Simulation summary

With r²SCAN, we obtain for a sheet of SnBiSbS4 (remark: doubtful) an electron affinity (EA) of 5.14 eV. Calculations on a 2D form of CdSn3O4 (cadmium tin oxide) (on the lattice of PbSn3O4) with GGA-PBEsol (remark: doubtful) yield an electron affinity (EA) of 2.82 eV. Calculations on a 2D form of gallium(II) sulfide (GaS) (+0.75% uniaxial strain in its plane, at right angles to a shortest lattice vector) with HSE06@PBE yield an electron affinity (EA) of 3.48 eV. Calculations on a 2D form of Bi3SbTe6 with GGA-PBEsol yield an electron affinity (EA) of 4.40 eV. With HSE06@PBE, we obtain for a 2D form of AgP2BiSe6 (-1.5% biaxial strain in its plane) (remark: doubtful) an electron affinity (EA) of 3.87 eV. Calculations on a 2D form of GeSSe with r²SCAN (remark: doubtful) yield an electron affinity (EA) of 5.93 eV. With PBE0@PBE, we obtain for a 2D form of ordered W0.5Mo0.5S1.5Se0.5 (+1.6% uniaxial strain in its plane, at right angles to a shortest lattice vector, other dimensions held) (remark: doubtful) an electron affinity (EA) of 3.72 eV. Calculations on a 2D form of ordered GaTe0.5Se0.5 (+1.5% uniaxial strain along a shortest lattice vector) with HSE (remark: doubtful) yield an electron affinity (EA) of 4.16 eV. Calculations on a 2D form of ordered WSe1.5S0.5 (+3% uniaxial strain along a shortest lattice vector) with GGA-PBEsol yield an electron affinity (EA) of 3.89 eV. Calculations on a 2D form of CdPb3O4 (cadmium lead oxide) (+2.4% biaxial strain in its plane) with rev-vdW-DF2 (remark: doubtful) yield an electron affinity (EA) of 3.03 eV. With SCAN, we obtain for a 2D form of tungsten disulfide (WS2) an electron affinity (EA) of 3.98 eV. Calculations on a 2D form of YLuCl6 (yttrium lutetium chloride) (+0.75% biaxial strain in its plane) with GGA-PBEsol yield an electron affinity (EA) of 3.17 eV. Calculations on a 2D form of ordered In0.5Ga0.5Se0.75Te0.25 (+1.5% biaxial strain in its plane) with GGA-PBEsol (remark: doubtful) yield an electron affinity (EA) of 4.32 eV. Calculations on a 2D form of AsSbSTe2 (+2% biaxial strain in its plane) with PBE+SOC yield an electron affinity (EA) of 4.62 eV. With HSEsol, we obtain for a sheet of HfS2 (-2% uniaxial strain along a shortest lattice vector) an electron affinity (EA) of 5.03 eV. Calculations on a 2D form of MoSeTe (+2.4% uniaxial strain in its plane, at right angles to a shortest lattice vector) with GGA-PBE yield an electron affinity (EA) of 3.98 eV. With GGA-PBE, we obtain for a 2D form of ordered Hf0.5Ti0.5SSe (+0.8% uniaxial strain along a shortest lattice vector) an electron affinity (EA) of 5.39 eV. Calculations on a 2D form of chromium sulfide bromide (CrSBr) with GGA-PBEsol yield an electron affinity (EA) of 5.28 eV. Calculations on a sheet of Hf3S5Se with GGA-PBEsol yield an electron affinity (EA) of 5.15 eV. With GGA-PBEsol, we obtain for a 2D form of BiSbS3 (remark: doubtful) an electron affinity (EA) of 5.26 eV. Calculations on a sheet of Cd2SSe with SCAN (remark: doubtful) yield an electron affinity (EA) of 4.43 eV. Calculations on a 2D form of ordered MoS0.5Se1.5 with GGA-PBE (remark: doubtful) yield an electron affinity (EA) of 3.88 eV. Calculations on a 2D form of BiSbSeTe2 with GGA-PBE (remark: doubtful) yield an electron affinity (EA) of 4.57 eV. With revPBE, we obtain for a 2D form of BiSbSe3 an electron affinity (EA) of 4.82 eV.